Simulation summary

Task: estimate the DFT-HSE06 result for Si on Hf's site in HfO2 (space group Pca21) (charge -1, spin 1/2, about C1 symmetry, nucleus: O with 1 Si at 1.68 Å and 2 Hf at 2.17 to 2.22 Å, 1.68 Å from the atom with the most spin) (remark: the electron may be partly the host's own).
Answer: ¹⁷O A-tensor eigenvalue of smallest magnitude -57.2 MHz, oxygen-17 hyperfine interaction tensor eigenvalue with the middle absolute value -58.1 MHz, principal component of A(¹⁷O) with the largest absolute value -89.7 MHz and core correction A1c to the ¹⁷O Fermi-contact hyperfine coupling 7.43 MHz

Q: What does DFT-HSE06 give for a vacancy of C in C (space group Fd-3m) (charge +1, spin 1/2, about C2v symmetry, nucleus: C with 4 C at 1.50 to 1.56 Å, 1.5 Å from the atom with the most spin, mean of 4 alike)?
A: The ¹³C hyperfine tensor eigenvalue with the smallest absolute value is -13.2 MHz, the intermediate-magnitude principal value of the ¹³C hyperfine tensor is -16.3 MHz, the principal ¹³C hyperfine coupling constant of largest magnitude is -17.5 MHz and the core-polarization correction to the ¹³C Fermi-contact hyperfine coupling is 1.73 MHz.

Task: estimate the CCSD(T)//ωB97X-D3(BJ) result for dissociative electron ionisation of an isolated ZrCl3(NH2) molecule into ZrCl3⁺, neutral NH2 and 2 outgoing electrons (remark: not checked against measurements).
Answer: reaction threshold energy from thermochemistry at 0 K 12.16 eV

Q: What does ωB97M-V//ωB97X-D3(BJ) give for the reaction NiOI(g) + e⁻ → NiI⁺(g) + O⁻(g) + e⁻ (remark: not checked against measurements; unsure, as CCSD(T) disagrees; a ground state's spin is unsure)?
A: The reaction threshold energy from thermochemistry at 0 K is 10.08 eV.

Q: What does optB88-vdW//rev-vdW-DF2 give for the bond scission of adsorbed SiF2(CH3)2 that gives SiF(CH3)2* and F* on molybdenum (110) (remark: the same calculation in rev-vdW-DF2 missed its lab check)?
A: The energy barrier for the surface reaction from the adsorbed initial state is 0.66 eV and the transition-state energy referenced to the vapour-phase reactant is 0.11 eV.

Q: What does rev-vdW-DF2//r²SCAN+rVV10 give for the reaction H* + H* → H2(g) (recombinative desorption) at the two atoms of one dimer (Si-H and Si-H) on Si(001)-(2×1):H with one Sn atom at the nearest non-bonded equivalent top-layer site to the reaction site (cell cross-section 2.36 nm² parallel to the surface) (remark: r2SCAN+rVV10 missed its lab check on barriers)?
A: The ΔE‡ is 2.51 eV and the barrier for the back reaction of the adsorbed products is 0.63 eV.

Task: estimate the LAK on r²SCAN geometries result for an O atom (bonded to 3 Ga; 3.86 Å from the defect) at interstitial H (charge -1; as H on metal; nearest metals Zn at 1.7 Å, Ga at 1.7 Å, Zn at 3.1 Å, Ga at 3.2 Å and Zn at 3.2 Å) in amorphous ternary oxide containing gallium and zinc in a mole ratio of 5 to 1 (remark: such values missed their lab check; a learned potential made the glass; usually not the lowest form at this charge; includes a lasting rearrangement of the glass).
Answer: ¹⁷O QCC (C_Q) 2.76 MHz

Task: estimate the r²SCAN+rVV10 result for HfCl4 adsorbed on a full inhibitor layer of CF3COOH (bound by CF3COOH + OH* → C2O2F3* + H2O; 3.4 per nm²), less one molecule per cell, on amorphous SiO2 surface with an OH density of 4.1 nm⁻² (cell footprint 1.45 nm²) (remark: one patch of a glass that a learned potential made; the slab has a lower form).
Answer: shortest distance from the molecule's Cl to the surface's H 2.45 Å, shortest distance from the molecule's Hf to the surface's O 2.42 Å, shortest Hf–O distance between the molecule and an inhibitor (Hf in the molecule, O in the inhibitor) 2.30 Å, height of the precursor Hf atom above the topmost heavy atom of the undisturbed layer -2.1 Å and Bader charge of the adsorbate -0.01 e

Q: What does DD-PBE0 on HSE06 geometries give for Mg on Al's site in α-Al2O3 (space group R-3c) (charge +1, spin 1, about C1 symmetry, nucleus: O with 3 Al at 1.87 to 2.05 Å and 1 Mg at 2.36 Å, with the most spin)?
A: The isotropic ¹⁷O hyperfine constant A_iso is -28.3 MHz, the ¹⁷O anisotropic HFCC A_aniso (A∥ = A_iso + 2A_aniso) is -60.5 MHz, the ¹⁷O CQ is -13.5 MHz and the Voronoi atomic spin population ρ is 0.782 electrons.

Q: What does DFT-HSE06 give for a tungsten-for-indium substitution (W_In) in IGZO (ZnInGaO4) (space group R3m, no. 160) (ordered approximant, net defect charge +3 e) (remark: its small supercell probably lowers the symmetry)?
A: The shortest W–O interatomic distance is 1.88 Å, the radial force constant of the shortest W–O pair is 14.6 eV/Å², the tungsten–oxygen separation for the 2nd to 3rd closest neighbouring oxygen atoms is 1.91 Å, the radial force constant kr between W and each of the 2nd to 3rd closest neighbouring O atoms is 10.9 eV/Å², the W–O distance (4th to 5th nearest O atoms) is 1.96 Å and the k_stretch(W–O) for the 4th–5th nearest O is 6.0 eV/Å².

Q: What does DFT-r2SCAN give for Te_N at the ESF on the (0001) plane in gallium(III) nitride (GaN) (space group P6_3mc, no. 186) (charge state +1) (remark: not checked against measurements)?
A: The dopant segregation energy at the site closest to the fault plane, taken from the side of the polar fault with the lower dopant energy, negative values meaning segregation is favored is 0.133 eV and the minimum segregation energy over sites near the planar fault, for the side of the polar fault on which the defect has the lower energy, negative if bound to the fault is -0.048 eV.

Task: estimate the DFT-PBEsol result for polar o-Hf0.5Zr0.5O2 co-doped on the cation sublattice with La (6.25%) and Ta (6.25%) (at zero stress, single quasirandom Hf14Zr14La2Ta2O64 supercell without domain walls, tensor axes: 1 long axis, 3 along P (P = 0 in fluorite)) (remark: not checked against measurements).
Answer: stress-form piezoelectric constant (e33) -1.59 C/m2, stress-form piezoelectric constant (e31) -1.76 C/m2, stress-form piezoelectric constant (e32) -1.54 C/m2, stress-form piezoelectric constant (e15) -0.26 C/m2 and stress-form piezoelectric constant (e24) 0.75 C/m2

Task: estimate the LAK on r²SCAN geometries result for a Ga atom (bonded to 4 O; to 5 O without the defect; 3.48 Å from the defect) at an O vacancy (charge +2; the missing O was bonded to 3 Ga; nearest metals Ga at 2.4 Å, Ga at 2.5 Å, Ga at 2.6 Å, Ga at 2.8 Å and Zn at 3.0 Å) in amorphous ternary oxide containing gallium and zinc in a mole ratio of 2 to 1 (remark: such values missed their lab check; a learned potential made the glass; includes a lasting rearrangement of the glass).
Answer: C_Q(⁷¹Ga) 19.4 MHz

Task: estimate the B3LYP-D4/C-PCM result for the fifth intermediate in the aqueous cleavage of the Si-N bond of Si(NHSiH3)2(OH)-NHSiH3 (a cluster model of silicon nitride) by water (helped by H3PO4) (3 further explicit waters, etchant at 1 mol/L, associative path; at this point: adduct).
Answer: interatomic distance r(Si-N) for the bond to the departing group 1.998 Å

Task: estimate the r²SCAN+rVV10 result for (cyclopentadienyl)tris(dimethylamido)hafnium adsorbed on a full inhibitor layer of butyltrihydroxysilane (bound by Si(nBu)(OH)3 + NH2* → SiC4H11O3* + NH3; 3.4 per nm²), less one molecule per cell, on amorphous Si3N4 with 4.3 NH2 and 4.3 NH per nm² (1.16 nm² cell) (remark: not checked against measurements; one patch of a glass that a learned potential made; the reference layer relaxed to a lower form; the slab has a lower form).
Answer: ΔE_ads for the molecularly adsorbed state (negative = stable) -1.13 eV

Task: estimate the r²SCAN+rVV10 result for the reaction O-H* + Hf(NMe2)4 → O-Hf(NMe2)3* + HNMe2 (Hf(NMe2)4 = tetrakis(dimethylamido)hafnium) at a full inhibitor layer of (dimethylamino)trimethylsilane (bound by SiMe3(NMe2) + H* → SiC3H9* + C2H7N; 3.9 per nm²), less one molecule per cell, on amorphous Ta2O5 surface with an OH density of 4.7 nm⁻² (cell footprint 1.27 nm²) (remark: an unconfirmed saddle; one patch of a glass that a learned potential made; the slab has a lower form).
Answer: reacting H-N distance at the transition state 1.03 Å, reacting Hf-O distance at the transition state 3.30 Å, reacting O-H distance at the transition state 1.86 Å and reacting Hf-N distance at the transition state 2.27 Å

Q: What does r²SCAN + Boltzmann transport with a constant mean free path give for purple plague (AuAl2) (space group Fm-3m, no. 225) (r²SCAN geometry) (remark: this method missed its lab check)?
A: The 295 K Hall concentration (unsigned, from the mean Hall coefficient) is 3.19 ×10²² cm⁻³ and the μ_Hall/ℓ (T = 295 K, MFP ℓ in nm) is 1.92 cm² V⁻¹ s⁻¹.

Q: What does RPBE give for atomic H adsorbed on Cu(100), with half a layer of Cl in fourfold hollows (c(2×2)) (0.99/nm² coverage) (remark: not checked against measurements)?
A: The adsorbate binding energy Eb (more negative = stronger binding) is -2.05 eV and the Ead referenced to 0.5 H2 is 0.24 eV.

Q: What does r²SCAN+rVV10 give for the band of the O-H stretch of weakly hydrogen-bonded OH bonded to three In (the lower in wavenumber of 2 such; one mode per cell) at the reacting site after the step O-H* + HfCl4 → O-HfCl3* + HCl on hydroxylated bixbyite-phase In2O3(111) with 3.4 × 10¹⁴ bridging OH per cm² (cell covering 1.8 square nanometres) (remark: such values missed their lab check in r2SCAN+rVV10; the product may have lower forms)?
A: The harmonic normal-mode frequency is 3561 cm-1 and the harmonic wavenumber ν̃ of the deuterated analogue (D instead of H) is 2594 cm-1.

Task: estimate the PBEsol + transition-state theory with r²SCAN vibrations result for intermetallic Cu2Al3 (space group P-3m1, no. 164) (0.2 at.% Cu-rich) (remark: the same calculation in r2SCAN missed its lab check on diffusion in compounds; a lower path may exist).
Answer: Ea(Al, ∥ c, 300 °C) for net transport, non-tracer 1.17 eV, log₁₀ of the c-axis Al diffusivity for net mass transport (not the tracer diffusivity) in cm²/s at 100 °C -17.7, log₁₀ of the c-axis Al diffusivity for net mass transport (not the tracer diffusivity) in cm²/s at 300 °C -12.4 and log₁₀ of the c-axis Al diffusivity for net mass transport (not the tracer diffusivity) in cm²/s at 400 °C -10.8

Q: What does DFT-r2SCAN give for a regular O atom near the interface between a-Al2O3 and the bixbyite-structure In2O3(001) beneath it (5.1 Å into the amorphous Al2O3 from interface 2, total charge +1, reaction: O-H → H on another O, sought towards the channel's middle) (remark: one path at one site in one model; not checked against measurements)?
A: The reverse activation energy is 0.37 eV.

Q: What does r²SCAN with HSE06 band edges give for a lanthanum-for-zinc substitution (La_Zn) in ordered inverse spinel dizinc stannate (space group P4_122, no. 91) (4c Wyckoff site, 4-fold coordinated by oxygen at 1.99 Å on average, optimal growth conditions for incorporation, lanthanum and zinc chemical potentials of -5.63 and -0.48 eV relative to the pure elements) (remark: not converged with the cell's size; not checked against measurements)?
A: The formation energy at the VBM for charge state +1 is -1.43 eV and the formation energy with the Fermi level at midgap is 0.20 eV.

Task: estimate the r²SCAN-D4//ωB97X-D3(BJ) result for electron-impact cracking of SiClBr2I gas to SiClBrI⁺ + Br + 2e⁻ (remark: not checked against measurements).
Answer: reaction threshold energy from thermochemistry at 0 K 11.27 eV

Q: What does LAK on r²SCAN geometries give for a Ga atom (bonded to 4 O at 1.81 to 1.89 Å) in amorphous phase of In-Ga-Zn-O with 1:2:1 cation stoichiometry (defect-free quenched configuration #1) (remark: such values missed their lab check; a learned potential made the glass)?
A: The C_Q(⁷¹Ga) is 22.1 MHz.

Task: estimate the DFT-HSE06 result for Se vacancy (V_Se) in an unsupported 1T-HfSe2 monolayer (remark: the spin is unsure; a carrier spreads over the cell; such sites, shapes and spins missed their lab check).
Answer: N_↑ − N_↓ (q = 0) 0.0 μB

Task: estimate the HSE06 on r²SCAN geometries result for an In atom (neighbours O at 2.09, 2.09, 2.12, 2.17 and 2.20 Å; nearest metal In at 3.05 Å; 2.41 Å from the defect) at interstitial H (charge +1; as a hydroxyl; nearest metals Zn at 2.4 Å, In at 2.4 Å, In at 2.7 Å, In at 2.8 Å and In at 3.0 Å) in amorphous In-Ga-Zn oxide (In:Ga:Zn = 4:2:3) (remark: such values missed their lab check, which had only other elements; a learned potential made the glass).
Answer: ¹¹⁵In NQCC (C_Q) 272 MHz and asymmetry parameter of the nuclear quadrupole interaction 0.28

Task: estimate the DFT (LDA) result for polar orthorhombic (Pca21) Hf0.5Zr0.5O2 with Sn on 6.25% of the cation sites and uncompensated vacancies on 1.56% of the O sites (stress-free, one quasi-random Hf15Zr15Sn2O63 cell) (remark: not checked against measurements).
Answer: cell parameter a 5.209 Å, b-axis lattice constant 4.988 Å and cell length c 5.025 Å

Task: estimate the r²SCAN+rVV10 result for single Sn atom on free-standing ML 1T-ZrS2 with a top-bottom S vacancy pair at the shortest possible separation (remark: this method missed its lab check; may not be converged; the empty opening is metastable).
Answer: transition-state energy for penetration relative to the free atom -2.32 eV, energy relative to bulk Sn at the transition state for passing through 1.07 eV and transition-state energy of through-layer migration, adatom on the pristine layer as reference 0.13 eV

Q: What does RPBE on r²SCAN geometries give for one impact of a neutral 8 eV He atom on bare W(100) (incident along the normal, on a line that passes 0.93 Å from W at the top and 1.44 Å from W 1.5 Å below the top, slab at 0 K, at the moment of the greatest force on the projectile) (remark: not checked against measurements; one trajectory, not a mean)?
A: The E_pot relative to the resting slab plus the isolated projectile is 5.20 eV.

Task: estimate the ωB97M-V//r²SCAN+rVV10 result for WCl5 on Si(100)-(2×1) with each dimer atom capped by a single F (molecular adsorption, coverage 0.85 nm⁻²) (remark: not checked against measurements).
Answer: adsorbate binding energy Eb (more negative = stronger binding) -0.84 eV

Task: estimate the transition-state theory on optB88-vdW//r²SCAN+rVV10 result for the reaction CCTBA → C12H9Co2O6* + H* (by C-H scission; CCTBA = dicobalt hexacarbonyl tert-butylacetylene) on clean Ru(0001) (lateral cell area 1.01 nm², under 10 Pa of gas) (remark: r2SCAN+rVV10 missed its lab check on sticking probabilities).
Answer: base-10 logarithm of the reverse rate coefficient in s⁻¹ at 250 °C 6.0 and log10 of the reactive sticking coefficient at 250 °C 0.0

Q: What does RPBE//rev-vdW-DF2 give for H elimination from cyclo[CCHCH2CHCHCHCHCH]* to give cyclo[CCCH2CHCHCHCHCH]* + H* on the Si-terminated (011) face of IrSi (b < a < c) (remark: not checked against measurements)?
A: The surface reaction energy ΔE, each adsorbate in its own cell is -0.12 eV.